First-principles data

r2SCAN meta-GGA gives a (001) slab of MnBa2Ge2O7 in P-421m (on: cation) a ΔE_ads(CO) at a metal/metalloid cation site of -0.21 eV, a ΔE_ads(H2O) at a metal/metalloid cation site of -1.09 eV and an adsorption energy difference (CO minus H2O) at a metal or metalloid cation site of 0.87 eV. r2SCAN meta-GGA gives a (001) slab of Gd2SrO4 in Pnma a ΔE_ads(CO) at a metal/metalloid cation site of -0.40 eV. r2SCAN+U predicts that a (110) slab of inverse trirutile WCr2O6 in P42/mnm has a ΔE_ads(CO) at a metal/metalloid cation site of -0.87 eV. r2SCAN meta-GGA gives a (100) slab of GaNaO2 in Pna21 a ΔE_ads(CO) at a metal/metalloid cation site of -0.33 eV. r2SCAN meta-GGA gives the (10-11) surface of K2Pt(IO3)6 in R-3 (on: cation) a ΔE_ads(CO) at a metal/metalloid cation site of -0.18 eV, a ΔE_ads(H2O) at a metal/metalloid cation site of -0.79 eV and an adsorption energy difference (CO minus H2O) at a metal or metalloid cation site of 0.60 eV. r2SCAN+U predicts that the (101) surface of ScV2O6 in P21/m (on: cation) has a ΔE_ads(CO) at a metal/metalloid cation site of -0.61 eV. r2SCAN+U gives the (10-4) surface of V9O17 in P-1 a ΔE_ads(CO) at a metal/metalloid cation site of -1.00 eV. r2SCAN+U predicts that a (10-1) slab of VTi4O8 in P1 has a ΔE_ads(CO) at a metal/metalloid cation site of -1.29 eV. r2SCAN meta-GGA predicts that a (100) slab of Ir2Sr3O7 in P2/c has a ΔE_ads(CO) at a metal/metalloid cation site of -0.32 eV.